ZnSe (P3m1), on the lattice of ZnS / HSE / mean nearest-neighbour distance: 2.349 Å / average distance from the Se site to its 4 nearest neighbors: 2.349 Å